* rhombohedral SnGe3S2Se2 (#160), (11-20)-oriented surface, film thickness 3.9 Å: DFT (r2SCAN) (remark: doubtful: it includes the strain energy of another functional's geometry) specific surface energy 0.09 J m⁻²
* tetragonal Sc-Fe-Ag compound Sc2FeAg (#123), (110)-oriented surface, film thickness 4.4 Å: DFT-PBEsol (remark: doubtful) specific surface energy 1.37 J m⁻²